At the r²SCAN level, Li substituting for Pt in L12 ScPt3 (Pm-3m) (8.33% Li) (remark: doubtful) shows a density of states within about 0.4 eV of the Fermi energy of 0.453 states/eV per atom.

According to optB86b-vdW, CdMg4SeTe4 (R-3m) has a density of states within about 0.4 eV of the Fermi energy of 0.140 states/eV per atom.

At the GGA-PBE level, the neutral Ti_Zr defect in Ti2Zr3Al (R32) (24-site supercell) shows a density of states within about 0.4 eV of the Fermi energy of 1.193 states/eV per atom.

At the LDA level, RhAg3 (Cmmm) shows a density of states within about 0.4 eV of the Fermi energy of 0.673 states/eV per atom.

According to LDA, the As_S defect (next to 3 Zr) in ZrVS4 (P-6m2) (+1% biaxial strain in the (0001) plane, 1/16 doping) has a density of states within about 0.4 eV of the Fermi energy of 0.648 states/eV per atom, a DOS spin polarization near EF of -6.52 %, a total magnetic moment per cell of 1.411 Bohr magnetons and a largest on-site spin moment of 0.419 Bohr magnetons.

At the GGA-PBE level, TaNbTiSi6 (P2) shows a density of states within about 0.4 eV of the Fermi energy of 0.286 states/eV per atom.

According to GGA-PBE, a neutral Ir vacancy in IrCuAl2 (Pmmm) (under -3% of biaxial strain in the (100) plane, 32-atom cell) has a density of states within about 0.4 eV of the Fermi energy of 0.311 states/eV per atom.

At the GGA-PBEsol level, Al substituting for Zn (6-fold site) in CaZn5 (P6/mmm) (6.67% Al) (remark: doubtful) shows a density of states within about 0.4 eV of the Fermi energy of 0.308 states/eV per atom.

According to rev-vdW-DF2, the neutral V_Nb defect (site 2 of 5) in Nb7MoN8 (Pmm2) (32-site supercell) has a density of states within about 0.4 eV of the Fermi energy of 0.292 states/eV per atom.

According to GGA-PBE, Ta substituting for W in ZrWMo2Si4 (Pmm2) (1 in 4) has a density of states within about 0.4 eV of the Fermi energy of 0.515 states/eV per atom.

According to rev-vdW-DF2, SnPt2Se6 (P-3m1) has a density of states within about 0.4 eV of the Fermi energy of 0.221 states/eV per atom.

At the LDA level, the (10-10) surface plane of WAs (P6_3mc) (d_slab = 10.5 Å) shows a density of states within about 0.4 eV of the Fermi energy of 0.519 states/eV per atom.

At the GGA-PBE level, C substituting for N in θ-TaN (P-6m2) (1 in 18) (remark: doubtful) shows a density of states within about 0.4 eV of the Fermi energy of 0.142 states/eV per atom.

According to GGA-PBEsol, a neutral Nd vacancy in a sheet of NdLaTe6 (32-atom cell) has a density of states within about 0.4 eV of the Fermi energy of 0.972 states/eV per atom, a DOS spin polarization near EF of 47.05 %, a total magnetic moment per cell of 9.304 Bohr magnetons and a largest on-site spin moment of 3.122 Bohr magnetons.

At the GGA-PBEsol level, WAl5 (P6_322) shows a density of states within about 0.4 eV of the Fermi energy of 0.187 states/eV per atom.

At the AM05 level, the neutral V_Ni defect in L21-TiNi2Al (32-site supercell) shows a density of states within about 0.4 eV of the Fermi energy of 0.801 states/eV per atom.

At the r2SCAN+rVV10 level, TiTaSi4 (F222) shows a density of states within about 0.4 eV of the Fermi energy of 0.258 states/eV per atom.

At the r²SCAN level, the neutral V_Ag defect in AgSe (F-43m) (32-site supercell) shows a density of states within about 0.4 eV of the Fermi energy of 0.809 states/eV per atom.

At the PBE+rVV10L level, TaNb2Ge6 (C222) shows a density of states within about 0.4 eV of the Fermi energy of 0.358 states/eV per atom.

At the LDA level, the Sb_Ge defect (site 2 of 3) in Ge7Si (R3) (14.3% Sb-doped) shows a density of states within about 0.4 eV of the Fermi energy of 0.324 states/eV per atom.

According to GGA-PBEsol, Re2C (P6_3/mmc) has a density of states within about 0.4 eV of the Fermi energy of 0.262 states/eV per atom.

According to rSCAN, N substituting for C in rock-salt TiC (Fm-3m) (1 in 16) has a density of states within about 0.4 eV of the Fermi energy of 0.151 states/eV per atom.

At the PBE+D3 level, the S_N defect in In2NP (R3m) (on 1 of 7 sublattice sites) shows a density of states within about 0.4 eV of the Fermi energy of 0.088 states/eV per atom.

At the GGA-PBEsol level, Fe2O3 (ferric oxide) (R-3c) shows a density of states within about 0.4 eV of the Fermi energy of 0.743 states/eV per atom, a DOS spin polarization near EF of -78.68 % and a largest on-site spin moment of 0.854 Bohr magnetons. In the lab, Fe2O3 (α, corundum, R-3c) shows an ordered moment of 5 μB (for Fe, approximate, neutron diffraction).

At the PW91 level, Bi substituting for Cu in a sheet of CuO (25% Bi) shows a density of states within about 0.4 eV of the Fermi energy of 0.371 states/eV per atom.

According to r2SCAN+rVV10, CoNi2Al3 (P-3m1) has a density of states within about 0.4 eV of the Fermi energy of 0.567 states/eV per atom.

According to RPBE, a 2D slab of NbV3S4Se4 has a density of states within about 0.4 eV of the Fermi energy of 0.568 states/eV per atom, a DOS spin polarization near EF of 26.90 % and a largest on-site spin moment of 0.975 Bohr magnetons.

According to GGA-PBE, the neutral Re_Mo defect (site 1 of 3) in Mo3ReS8 (Pmm2) (24-site supercell) has a density of states within about 0.4 eV of the Fermi energy of 0.225 states/eV per atom.

According to GGA-PBEsol, Hf2WTiO8 (Cmmm) (remark: doubtful) has a density of states within about 0.4 eV of the Fermi energy of 0.508 states/eV per atom.

According to optB88-vdW, Nb2AsP (Imm2) has a density of states within about 0.4 eV of the Fermi energy of 0.305 states/eV per atom.

At the LDA level, the neutral V_C defect (site 2 of 4) in TaSi3C4 (P3m1) (32-site supercell) shows a density of states within about 0.4 eV of the Fermi energy of 0.304 states/eV per atom.

At the LDA level, Ti substituting for Mn in MnPtGa (P63/mmc) (25% Ti) shows a density of states within about 0.4 eV of the Fermi energy of 0.625 states/eV per atom, a DOS spin polarization near EF of -15.76 %, a total magnetic moment per cell of 8.93 Bohr magnetons and a largest on-site spin moment of 3.074 Bohr magnetons.